{"formula": "SnGe₂Sb", "sg": "P6₃/mmc", "xc": "r²SCAN+rVV10", "volume [Å³ per atom]": 23.6}
{"formula": "Hf₃O₅", "sg": "P6₃/mmc", "xc": "r²SCAN", "volume [Å³ per atom]": 12.1}
{"formula": "Fe3Si4O12", "sg": "P-1", "xc": "r²SCAN+U+rVV10", "ΔH_f [eV/atom]": -2.53}
{"formula": "ZnGa₂S₄ (zinc thiogallate)", "sg": "I4̄2d", "xc": "HSE06", "calculated E_g^dir [eV]": 2.90}